DFT results

Q: What does r²SCAN give for Be₃BN₃ (P6₃/m)?
A: The density is 2.35 g/cm³ and the cohesive energy is 5.71 eV/atom.

Task: estimate the PBE result for sodium dithionate (P2₁/c).
Answer: density 2.49 g/cm³, energy above competing phases 29 meV/atom and cohesive energy 4.27 eV/atom

Q: What does r2SCAN+rVV10 give for Cu3PSe4 (Pmn21)?
A: The density is 5.55 g/cm³, the energy above competing phases is -33 meV/atom and the cohesive energy is 3.54 eV/atom.

Task: estimate the r2SCAN+rVV10 result for LiInCl₂ (I4/mcm).
Answer: density 3.50 g/cm³, energy above competing phases 53 meV/atom and cohesive energy 3.24 eV/atom